Computed values

formula & symmetry & system & theory & remark & result \\
\hline
InAl$_{2}$As$_{2}$Sb & Pm & - & r²SCAN & - & calculated band gap 0.6 eV \\
BaCdBO3F & P-6 & on the lattice of BaZnBO3F & r²SCAN & - & lowest zone-center optical phonon frequency (negative if imaginary) 76.40 cm^-1; average high-frequency dielectric constant 3.074; long-wavelength refractive index n$_{∞}$ averaged over polarisation directions 1.753; refractive index difference n$_{e}$ − n$_{o}$ -0.045 \\
Rb$_{2}$TlSbO$_{4}$ & Imm2 & - & r²SCAN & - & lowest zone-center optical phonon frequency (negative if imaginary) -48.57 cm^-1; average high-frequency dielectric constant 3.346; long-wavelength refractive index n$_{∞}$ averaged over polarisation directions 1.829 \\
LiCu2BiS4 & I-42m & - & r²SCAN & without LO-TO splitting & highest Γ-point phonon frequency 406 cm^-1 \\